First-principles data

TaCrGe (P-62m), (10-10) surface, 11.6 Å film; HSE; density of states within about 0.2 eV of the Fermi energy: 0.301 states/eV per atom; spin polarization P close to the Fermi level: -34.28 %; maximum site-projected spin moment: 3.010 μB
zirconium gold carbide (Zr3AuC) (Cmcm, orthorhombic); r²SCAN; density of states within about 0.2 eV of the Fermi energy: 0.544 states/eV per atom
nickel monoaluminide (NiAl) (P3m1, trigonal), (11-20) face, 8.2 Å film; GGA-PBEsol; density of states within about 0.2 eV of the Fermi energy: 0.742 states/eV per atom
calcium scandium selenide (CaScSe2) (R-3m, rhombohedral), (11-20) face, 7.9 Å film; r²SCAN; density of states within about 0.2 eV of the Fermi energy: 0.588 states/eV per atom
Ca2NiCu intermetallic (R3m, rhombohedral), (11-20) face, 8.1 Å film; GGA-PBEsol; density of states within about 0.2 eV of the Fermi energy: 0.750 states/eV per atom
CuKFCl2 (100) surface (I4/mcm, tetragonal), 10.5 Å film; r²SCAN; density of states within about 0.2 eV of the Fermi energy: 0.224 states/eV per atom
lanthanum dibromide (LaBr2) (R3m, rhombohedral), 2D sheet, 1 layer; rev-vdW-DF2; density of states within about 0.2 eV of the Fermi energy: 1.517 states/eV per atom
Ca3Au2AgIn3 intermetallic (P-62m, hexagonal), (10-10) face, 13.7 Å film; HSE (remark: doubtful); density of states within about 0.2 eV of the Fermi energy: 0.395 states/eV per atom
ZrTaRu intermetallic, (110)-cut slab, about 11 Å thick, with Fe for the outermost Ru; HSE12s; density of states within about 0.2 eV of the Fermi energy: 0.587 states/eV per atom
VAu (P21/m), (010) surface, 8.2 Å film; r2SCAN+SOC; density of states within about 0.2 eV of the Fermi energy: 0.726 states/eV per atom
NbV6Mo2 intermetallic, (001)-cut slab, about 9 Å thick (on the ordered crystal's own axes); SG4; density of states within about 0.2 eV of the Fermi energy: 1.384 states/eV per atom
scandium monosulfide (ScS) (P6_3/mmc, hexagonal); HISS; density of states within about 0.2 eV of the Fermi energy: 0.379 states/eV per atom; mean Fermi velocity ⟨v_F⟩: 5.902 10⁵ m/s
ScNbSi (P4/nmm); r2SCAN+rVV10; density of states within about 0.2 eV of the Fermi energy: 0.924 states/eV per atom
yttrium copper phosphide (YCuP) (I4_1md, tetragonal); r2SCAN+SOC; density of states within about 0.2 eV of the Fermi energy: 0.397 states/eV per atom
La2YNi intermetallic (P4mm, tetragonal), (110) face, 4.9 Å film; r²SCAN (remark: doubtful); density of states within about 0.2 eV of the Fermi energy: 1.054 states/eV per atom
yttrium platinum silicide (Y2Pt6Si) (C2/m, monoclinic), (100) face, 9.3 Å film; HSE; density of states within about 0.2 eV of the Fermi energy: 0.413 states/eV per atom